Calculated properties

r²SCAN+rVV10 gives the reaction Hf(MeCp)2Me(OMe) → Hf(MeCp)2(OMe)* + Me* (Hf(MeCp)2Me(OMe) = methoxo(methyl)bis(methylcyclopentadienyl)hafnium) at a full inhibitor layer of butanal (bound by butanal → C4H7O* + ½ H2; 4.0 per nm²) on bare W(110) (1.48 nm² cell) (remark: an unconfirmed saddle) a reacting Hf-C distance at the transition state of 2.85 Å and a reacting C-W distance at the transition state of 2.55 Å.
r²SCAN+rVV10 predicts that the reaction Hf(MeCp)2Me(OMe) → Hf(MeCp)2(OMe)* + Me* (Hf(MeCp)2Me(OMe) = methoxo(methyl)bis(methylcyclopentadienyl)hafnium) at a full inhibitor layer of butanethiol (bound by BuSH → C4H9S* + ½ H2; 6.1 per nm²), less one molecule per cell, on clean (111) facet of Cu (1.48 nm² cell) (remark: a surface atom is drawn up, over an unknown barrier; an unconfirmed saddle) has a reacting Hf-C distance at the transition state of 3.26 Å and a reacting C-Cu distance at the transition state of 2.07 Å.
r²SCAN+rVV10 gives the reaction Hf(MeCp)2Me(OMe) → Hf(MeCp)2(OMe)* + Me* (Hf(MeCp)2Me(OMe) = methoxo(methyl)bis(methylcyclopentadienyl)hafnium) at a full inhibitor layer of butanal (bound by butanal → C4H7O* + ½ H2; 3.8 per nm²) on clean (0001) facet of Ru (1.57 nm² cell) a reacting Hf-C distance at the transition state of 3.16 Å and a reacting C-Ru distance at the transition state of 2.31 Å.